First-principles data

- Si–O bond-breaking reaction in aqueous H₃PO₄ etching of As-doped oxide, modeled by the Si(OH)₃-OAs(OH)₂ cluster, microsolvated by 3 extra waters, 1 mol/L etchant, associative route: ωB97M-V/SMD//B3LYP-D4 (remark: this method missed its lab check) relative Gibbs energy of the pre-reactive complex (25 °C, separated reactants as zero) 18.5 kJ/mol, Gibbs free energy of the first transition state (Si-O bond formation) relative to the separated reactants at 25 °C 62.5 kJ/mol, ΔG(INT1, adduct) at 25 °C relative to separated reactants 54.0 kJ/mol, ΔG(separated reactants → adduct Int2) at 25 °C 59.2 kJ/mol, TS3 free energy vs. free reactants (Si-O bond rupture, 25 °C) 63.7 kJ/mol, ΔG_PC relative to isolated reactants (T = 25 °C) 12.2 kJ/mol
- Si–O bond cleavage in the silicon oxynitride cluster model Si(NHSiH₃)(OSiH₃)(OH)-OSiH₃ by F⁻ in aqueous solution, microsolvated by 3 extra waters, 1 mol/L etchant, associative route: ωB97M-V/C-PCM//B3LYP-D4 (remark: this method missed its lab check) relative Gibbs energy of the pre-reactive complex (25 °C, separated reactants as zero) 25.2 kJ/mol, Gibbs free energy of the first transition state (Si-F bond formation) relative to the separated reactants at 25 °C 34.8 kJ/mol, Gibbs energy of the addition intermediate at 25 °C measured from the isolated reactants 18.7 kJ/mol, Gibbs free energy of TS2 (Si–O bond cleavage) relative to the separated reactants at 25 °C 62.4 kJ/mol, ΔG_PC relative to isolated reactants (T = 25 °C) 31.5 kJ/mol
- aqueous cleavage of the Si-N bond of SiCl(OH)2-NHSiH3 (a cluster model of nitride with leftover Cl) by HF with H3O⁺, microsolvated by 3 additional H2O, c(preassociated etchant) = 1 mol/L, associative path: ωB97M-V/C-PCM//B3LYP-D4 (remark: this method missed its lab check) relative Gibbs energy of the pre-reactive complex (25 °C, separated reactants as zero) 21.5 kJ/mol, Gibbs free energy of the first transition state (Si-F bond formation) relative to the separated reactants at 25 °C 38.1 kJ/mol, Gibbs energy of the addition intermediate at 25 °C measured from the isolated reactants -25.5 kJ/mol, Gibbs free energy of TS2 (Si–N bond cleavage) relative to the separated reactants at 25 °C 3.5 kJ/mol, ΔG_PC relative to isolated reactants (T = 25 °C) -73.4 kJ/mol
- oxidation of the Si-Si linkage in SiH(SiH₃)₂-SiH₃ (a molecular model of silicon) in aqueous media with H₂O₂ as the oxidant, explicit solvation by 3 extra waters, 1 molar etchant, oxidation in more than one elementary step: LC-ωPBE-D3(BJ)/SMD//B3LYP-D4 (remark: this method missed its lab check) relative Gibbs energy of the pre-reactive complex (25 °C, separated reactants as zero) 29.6 kJ/mol, Gibbs free energy of the intermediate (bond intact) relative to the separated reactants at 25 °C 104.6 kJ/mol, TS2 free energy relative to the sum of the isolated reactants (Si-O forms as Si-Si and O-O break with H transfer, T = 25 °C) 152.5 kJ/mol, ΔG_PC relative to isolated reactants (T = 25 °C) -439.9 kJ/mol
- Ta–O bond cleavage in TaO(OH)₂-OTaO(OH)₂ (Ta₂O₅ cluster model) by acetic acid in aqueous solution, extra explicit waters: 3, etchant: 1 M, path: new group binds to the metal first: PBE0-D3(BJ)/SMD//B3LYP-D4 (remark: this method missed its lab check; includes the metal's uptake of water; the metal may hold too few waters; forms with a further bridge, which can be much lower, were left out) relative Gibbs energy of the pre-reactive complex (25 °C, separated reactants as zero) -47.1 kJ/mol, Gibbs free energy of the first transition state (Ta-O bond formation) relative to the separated reactants at 25 °C -39.9 kJ/mol, ΔG for forming the first intermediate, with the bond unbroken and a new non-water ligand on the metal, from the separate reactants at 25 °C -80.1 kJ/mol, Gibbs free energy change from the isolated reactants to the second transition state (hydrogen transfer) at 25 °C -67.1 kJ/mol, Gibbs free energy change at 25 °C from the separated reactants to the second intermediate, with the bond intact and a new non-water ligand on the metal center -66.0 kJ/mol, TS3 free energy vs. free reactants (Ta-O bond rupture, 25 °C) -8.6 kJ/mol
- aqueous cleavage of the Si-O bond of Si(CH2SiH3)(OH)2-OSiH3 (a cluster model of a low-k film or a silane's monolayer) by HF with H3O⁺, microsolvated by 3 additional H2O, c(preassociated etchant) = 1 mol/L, associative path: PBE0-D3(BJ)/SMD//B3LYP-D4 (remark: this method missed its lab check) relative Gibbs energy of the pre-reactive complex (25 °C, separated reactants as zero) 12.7 kJ/mol, Gibbs free energy of the first transition state (Si-F bond formation and 3 H transfers) relative to the separated reactants at 25 °C 78.0 kJ/mol, ΔG(INT1, adduct) at 25 °C relative to separated reactants 36.7 kJ/mol, ΔG(separated reactants → adduct Int2) at 25 °C 29.5 kJ/mol, TS3 free energy referenced to the free reactants (H transfer, 25 °C) 51.3 kJ/mol, free energy of adduct intermediate IM3 with respect to the isolated reactants at 25 °C 48.5 kJ/mol
- the aqueous cleavage of the Si-N bond of Si(NH2)3-N(CH3)SiH3 (a cluster model of SiCN) by H3PO4, 3 further explicit waters, etchant at 1 mol/L, associative path: LC-ωPBE-D3(BJ)/SMD//B3LYP-D4 (remark: this method missed its lab check) relative Gibbs energy of the pre-reactive complex (25 °C, separated reactants as zero) -18.5 kJ/mol, ΔG_TS1 referenced to the separate reactants (Si–O bond making and H transfer, T = 25 °C) 1.4 kJ/mol, ΔG(INT1, adduct) at 25 °C relative to separated reactants -76.1 kJ/mol, ΔG(TS2, 2 H transfers) vs. separated reactants at 25 °C -33.3 kJ/mol, ΔG(separated reactants → adduct Int2) at 25 °C -46.8 kJ/mol, G_rel of the 3rd TS (2 H transfers, T = 25 °C, separated reactants as reference) -41.8 kJ/mol
- aqueous-phase HF₂⁻-induced scission of the silicon–nitrogen bond in SiH₂(NH₂)-NHSiH₃ (a cluster representing hydrogen-rich nitride or polysilazane), microsolvated by 3 extra waters, 1 mol/L etchant, associative route: r2SCAN-D4/SMD//B3LYP-D4 (remark: this method missed its lab check) relative Gibbs energy of the pre-reactive complex (25 °C, separated reactants as zero) 18.0 kJ/mol, Gibbs free energy of the first transition state (Si-F bond formation) relative to the separated reactants at 25 °C 30.6 kJ/mol, ΔG(INT1, adduct) at 25 °C relative to separated reactants -39.7 kJ/mol, Gibbs energy of the Si–F bond-forming transition state (TS2) at 25 °C measured from the reactants at infinite separation 3.7 kJ/mol, ΔG(separated reactants → adduct Int2) at 25 °C -18.4 kJ/mol, TS3 free energy referenced to the free reactants (H transfer, 25 °C) -12.7 kJ/mol
- cleavage of the Si–H bond in the SiGe cluster model Si(GeH₃)(SiH₃)₂-H by aqueous F⁻, microsolvated by 3 extra waters, 1 mol/L etchant, associative route: ωB97M-V/SMD//B3LYP-D4 (remark: this method missed its lab check) relative Gibbs energy of the pre-reactive complex (25 °C, separated reactants as zero) 35.2 kJ/mol, Gibbs free energy of the first transition state (Si-F bond formation) relative to the separated reactants at 25 °C 58.1 kJ/mol, Gibbs energy of the addition intermediate at 25 °C measured from the isolated reactants 48.7 kJ/mol, Gibbs free energy of TS2 (Si–H bond cleavage with H transfer) relative to the separated reactants at 25 °C 130.7 kJ/mol, ΔG_PC relative to isolated reactants (T = 25 °C) -7.2 kJ/mol
- aqueous cleavage of the Sn-O bond of Sn(CH3)(OH)2-OSn(OH)2CH3 (a cluster model of a tin-oxo resist) by HO2⁻ (keeping its O-O bond), extra explicit waters: 3, etchant: 1 M, path: new group binds to the metal first: r2SCAN-D4/SMD//B3LYP-D4 (remark: this method missed its lab check; includes the metal's uptake of water; the metal may hold too few waters; forms with a further bridge, which can be much lower, were left out) relative Gibbs energy of the pre-reactive complex (25 °C, separated reactants as zero) -42.0 kJ/mol, Gibbs free energy of the first transition state (Sn-O bond formation) relative to the separated reactants at 25 °C -30.8 kJ/mol, ΔG for forming the first intermediate, with the bond unbroken and a new non-water ligand on the metal, from the separate reactants at 25 °C -42.1 kJ/mol, ΔG(TS2, 2 H transfers) vs. separated reactants at 25 °C -34.7 kJ/mol, Gibbs free energy change at 25 °C from the separated reactants to the second intermediate, with the bond intact and a new non-water ligand on the metal center -56.8 kJ/mol, ΔG_PC relative to isolated reactants (T = 25 °C) -36.1 kJ/mol
- H₃O⁺-mediated hydrolysis of the Si–C bond of the SiC or SiCO model cluster Si(OH)₃-CH₂SiH₃ in water, no further explicit waters, etchant at 1 mol/L, direct path with no adduct: ωB97M-V/SMD//B3LYP-D4 (remark: this method missed its lab check; with so few waters the separated reactants lie too high, so the etchant seems too reactive) relative Gibbs energy of the pre-reactive complex (25 °C, separated reactants as zero) -4.2 kJ/mol, TS1 Gibbs energy minus the sum of the isolated reactant Gibbs energies (H transfer, T = 25 °C) 119.7 kJ/mol, Gibbs free energy of the intermediate (bond intact) relative to the separated reactants at 25 °C 83.2 kJ/mol, Gibbs energy of the second transition state relative to the separated reactants (Si-O forms and Si-C breaks, 25 °C) 90.9 kJ/mol, ΔG_PC relative to isolated reactants (T = 25 °C) -30.4 kJ/mol
- aqueous Si-C hydrolysis of low-k OSG (cluster model Si(OSiH₃)₃-CH₃), associative pathway in pure water, 3 extra explicit H2O: PBE0-D3(BJ)/SMD//B3LYP-D4 (remark: this method missed its lab check) relative Gibbs energy of the pre-reactive complex (25 °C, separated reactants as zero) 26.9 kJ/mol, Gibbs free energy of the first transition state (Si-O bond formation and 2 H transfers) relative to the separated reactants at 25 °C 114.1 kJ/mol, ΔG_TS2 relative to the free reactants (Si-C breaking with H transfer, T = 25 °C) 200.1 kJ/mol, ΔG_PC relative to isolated reactants (T = 25 °C) -61.0 kJ/mol